First-principles data

At the DFT (r2SCAN) level, ordered Sn0.5Ge0.5(01-18) surface (No. 166) shows a work function φ of 4.46 eV.
According to DFT (PBEsol), GeNbRu2(110) surface (No. 225) has a work function φ of 4.42 eV.
According to DFT (r2SCAN), Co8La3(310) surface (No. 229) has a work function φ of 2.72 eV.
According to DFT (r2SCAN), the (113) surface of Fe8NiPd3 (P4/mmm) has a work function φ of 4.77 eV.
According to DFT (r2SCAN), Ga2LiPd(111) surface (No. 225) has a work function φ of 3.46 eV.
According to DFT (r2SCAN), the (112) surface of V2Mo3H (I-4m2) has a work function φ of 4.05 eV.
At the r²SCAN+rVV10 level, the (150) surface of Sr3Bi2O (Cmcm) shows a work function φ of 3.38 eV.
At the DFT (r2SCAN) level, Fe3Ni(102) surface (No. 123) shows a work function φ of 4.87 eV.
At the DFT (r2SCAN) level, the (11-20) surface of In2PbSnBi2 (P-6m2) shows a work function φ of 3.96 eV.
According to DFT (r2SCAN), Nb6C5H(131) surface (No. 12) has a work function φ of 3.54 eV.
At the DFT (r2SCAN) level, HfSbZr(001) surface (No. 62) shows a work function φ of 3.93 eV.
At the DFT (PBEsol) level, Hg2Mg(101) surface (No. 139) shows a work function φ of 4.28 eV.
According to DFT (r2SCAN), CaNi2Si2(102) surface (No. 139) (spin-unpolarized) has a work function φ of 3.48 eV.
According to DFT (r2SCAN), P2Pd2Rb(001) surface (No. 123) has a work function φ of 1.69 eV.
According to DFT (r2SCAN), NTa2Zr(110) surface (No. 129) has a work function φ of 3.99 eV.
At the r²SCAN+rVV10 level, Mo2Tc(02-21) surface (No. 164) shows a work function φ of 3.94 eV.
At the DFT (r2SCAN) level, Cr2Zr(310) surface (No. 141) shows a work function φ of 3.71 eV.
According to r²SCAN+rVV10, the (001) surface of ScSbTe (P4/nmm) has a work function φ of 5.57 eV.
At the DFT (r2SCAN) level, the (101) surface of MnCr2O6 (P42/mnm) shows a work function φ of 6.73 eV.
According to DFT (r2SCAN), Al4Fe2Ga2Ru9Ta(111) surface (No. 2) has a work function φ of 4.50 eV.
According to DFT (r2SCAN), hR24-tungsten triboride(01-12) surface (No. 166) has a work function φ of 5.40 eV.
At the DFT (r2SCAN) level, the (211) surface of LiNbGa2 (P4/mmm) shows a work function φ of 3.88 eV.
At the DFT (r2SCAN) level, Ca3InO(210) surface (No. 221) shows a work function φ of 2.78 eV.
According to DFT (r2SCAN), Be3GeTi2(11-20) surface (No. 194) has a work function φ of 4.69 eV.
According to DFT (PBEsol), H4LiPd3(201) surface (No. 55) has a work function φ of 4.76 eV.
At the DFT (r2SCAN) level, CuPd2Sn(101) surface (No. 123) shows a work function φ of 4.46 eV.
According to r²SCAN+rVV10, the (10-2) surface of SbTe5 (P2/m) has a work function φ of 4.90 eV.
According to DFT (r2SCAN), Al3GeNi2(311) surface (No. 224) (spin-unpolarized) has a work function φ of 4.33 eV.
At the DFT (r2SCAN) level, Ag2O3Pt(100) surface (No. 12) shows a work function φ of 5.56 eV.
At the r²SCAN+rVV10 level, the (110) surface of InSnS2 (P4/mmm) shows a work function φ of 4.07 eV.
At the DFT (r2SCAN) level, AlSr2(100) surface (No. 12) shows a work function φ of 2.72 eV.
According to DFT (r2SCAN), Ag3Au3In(010) surface (No. 40) has a work function φ of 4.51 eV.